We ran PBEsol on a (100) film of Ge2Pd7Sc (about 8 Å thick (on the ordered crystal's own axes), with Cu for the outermost Pd) and found that its average distance from each atom to its closest neighbor is 2.489 Å and its out-of-plane distance between the outermost atoms is 6.773 Å.
When a (11-20) film of AuIn2Ni (about 8 Å thick, with Sn for the outermost In) is calculated with PBEsol, the average distance from each atom to its closest neighbor is 2.560 Å, the out-of-plane distance between the outermost atoms is 6.217 Å and the minimum distance d_min from a substitution site to any atom in the rest of the slab is 2.512 Å.
When the (100) surface of Hf2AgZn2 (P4/mbm) (10.0 Å film) is calculated with r2SCAN, the average distance from each atom to its closest neighbor is 2.633 Å, the slab thickness between the outermost nuclei is 8.699 Å and the minimum nearest-neighbour distance is 2.497 Å.
When a (1 0 1) slab of tetragonal Al4AuPd (P4/mmm) (10.3 Å film) is calculated with r2SCAN, the average distance from each atom to its closest neighbor is 2.515 Å, the slab thickness between the outermost nuclei is 7.973 Å and the minimum nearest-neighbour distance is 2.485 Å.